compound; symmetry; system; functional; result; observed
BaMgO2; P4/nmm, no. 129; -; GGA-PBEsol; E_f -2.63 eV/atom; -
KGeP; R3m; -; PET-OMAD-S (machine-learned potential); "shear modulus (VRH average) 24.07 GPa; Young's modulus (Voigt–Reuss–Hill average) 59.20 GPa; c11 76.43 GPa; c12 20.92 GPa; c13 16.09 GPa; c33 70.05 GPa"; -
In3GaN2As2; P3m1; -; vdW-DF; density of states within about 0.2 eV of the Fermi energy 0.109 states/eV per atom; -
KHF2; R-3m; -; r2SCAN+rVV10+SOC; calculated band gap Eg 7.27 eV; -
GeS2; Fdd2, no. 43; -1.6% axial strain in the [010] direction; PET-OMAD-S (machine-learned potential); frequency of the lowest Γ-point optical mode (negative values denote imaginary frequencies) 43.71 cm^-1; -
Bi3ScS3Te3; Pm, no. 6; -; r2SCAN+D3(BJ); "crystallographic density Dx 6.514 g/cm3; nearest-neighbor distance averaged over all atoms 2.785 Å; a-axis lattice constant 7.226 Å; lattice constant b 4.089 Å; c-axis lattice parameter 10.23 Å; interaxial angle β in the conventional cell 104.0 °"; -
smithsonite (ZnCO3); -; (11-20) biaxial strain, ε = -2%; r²SCAN; "a-axis lattice constant 4.600 Å; c-axis lattice parameter 14.66 Å; crystallographic density Dx 4.570 g/cm3; nearest-neighbor distance averaged over all atoms 1.437 Å; shortest C–X distance (X in the first shell) 1.283 Å; first-shell C bond distance (max.) 1.283 Å"; "unstrained ZnCO3 (rhombohedral, R-3c): density = 4.398 g/cm³; unstrained ZnCO3 (smithsonite, R-3c): a = 4.653 Å"
InAl3AsSb3; Cm; +1% biaxial strain in the (001) plane; SevenNet-0 (machine-learned potential); "strain-induced change in total energy 1.224 meV per atom; average in-plane normal stress (+ tensile, − compressive) 0.660 GPa"; -
In2AlN3; P-3m1, no. 164; -; r2SCAN0; calculated band gap Eg 3.28 eV; -
MgMnPt4Au2N2; I4/mmm, no. 139; lattice fixed to that of MgMnNi4Au2N2; GGA-PBEsol; calculated band gap Eg 0.00 eV; -
RbRhSe2; R-3m; on the lattice of CsRhSe2; HSE; calculated min. direct gap 1.849 eV; -
Na2SrBiF; P4/mmm, no. 123; -; PET-MAD-S 1.6 (machine-learned potential); bulk modulus K 38 GPa; -